Calculated properties

rev-vdW-DF2 predicts that Pt(111) with adsorbed Si(CH3)2 has a closest Si(ads)–Pt(surf) contact of 2.35 Å, a d_C–H of the adsorbed species of 1.10 Å and a d_C–Si of the adsorbed species of 1.88 Å.